compound & symmetry & functional & result \\
\hline
Zr5ZnSb2 & I4/mcm, #140 & r2SCAN meta-GGA & unscreened free-electron (Drude) plasma energy 2.67 eV; smallest principal Drude plasma energy ħω_p 2.05 eV; lowest plasmon frequency 16.98 eV; plasmonic quality factor −ε_1/ε_2 at 633 nm 0.24; opaque-surface solar absorptance α_sol 45 %; light transmittance τ_v of a 10 nm layer 37 % \\
SrPd3As & P4/nmm & r2SCAN meta-GGA & unscreened free-electron (Drude) plasma energy 3.22 eV; lowest plasmon frequency 12.54 eV; opaque-surface solar absorptance α_sol 49 %; light transmittance τ_v of a 10 nm layer 30 %; energy width ΔE of the hyperbolic window 0.00 eV; average interband ε₂ between 800 and 2500 nm 24 \\